crystal	case	method	remark	result
the aqueous oxidation of the Ge-Ge bond of Ge(GeH3)(SiH3)(OH)-GeH3 (a cluster model of SiGe) by HO2⁻	3 further explicit waters, etchant at 1 mol/L, one-step oxidation	ωB97M-V/SMD//B3LYP-D4	this method missed its lab check	electronic energy of the reactant complex relative to the separated reactants -47.9 kJ/mol; electronic energy of the transition state relative to the separated reactants (2 Ge-O bonds form, Ge-Ge breaks, O-O breaks and H transfer) 24.1 kJ/mol; electronic energy of the product complex relative to the separated reactants -407.5 kJ/mol
aqueous cleavage of the Si-Si bond of SiH3-SiH3 (a cluster model of silicon) by F⁻	3 further explicit waters, etchant at 1 mol/L, associative path	ωB97M-V/SMD//B3LYP-D4	this method missed its lab check	electronic energy of the reactant complex relative to the separated reactants -21.2 kJ/mol; electronic energy of the first transition state relative to the separated reactants (Si-F forms) -1.5 kJ/mol; electronic energy of the first intermediate relative to the separated reactants (adduct) -6.6 kJ/mol; electronic energy of the second intermediate relative to the separated reactants (with the bond broken and a new group on the center) 33.8 kJ/mol; electronic energy of the third intermediate relative to the separated reactants (with the bond broken and a new group on the center) 18.5 kJ/mol; electronic energy of the fourth transition state relative to the separated reactants (H transfer) 35.3 kJ/mol
Ga-N bond-breaking step in wet etching by aqueous HF2⁻ (with GaN in alkali modeled as the [Ga(OH)3-NH2]⁻ cluster)	3 further explicit waters, etchant at 1 mol/L, a path on which the metal first binds the new group	ωB97M-V/SMD//B3LYP-D4	this method missed its lab check; continuum solvation is poor at so high a charge; includes the metal's uptake of water; the metal may hold too few waters	electronic energy of the reactant complex relative to the separated reactants -120.8 kJ/mol; electronic energy of the first transition state relative to the separated reactants (Ga-F forms) -103.9 kJ/mol; electronic energy of the intermediate relative to the separated reactants (with the bond whole and a new group other than water on the metal) -128.7 kJ/mol; electronic energy of the second transition state relative to the separated reactants (Ga-N breaks) -99.3 kJ/mol; electronic energy of the product complex relative to the separated reactants -107.2 kJ/mol
aqueous-phase Si–H bond breaking induced by OH⁻ in the Si(GeH3)2(SiH3)–H cluster representing SiGe	3 further explicit waters, etchant at 1 mol/L, associative path	ωB97M-V/SMD//B3LYP-D4	this method missed its lab check	electronic energy of the reactant complex relative to the separated reactants -22.9 kJ/mol; electronic energy of the first transition state relative to the separated reactants (Si-O forms) -15.6 kJ/mol; electronic energy of the first intermediate relative to the separated reactants (adduct) -37.5 kJ/mol; electronic energy of the second transition state relative to the separated reactants (Si-H breaks) 18.0 kJ/mol; electronic energy of the second intermediate relative to the separated reactants (with the bond broken and a new group on the center) 9.0 kJ/mol; electronic energy of the third transition state relative to the separated reactants (H transfer) 11.2 kJ/mol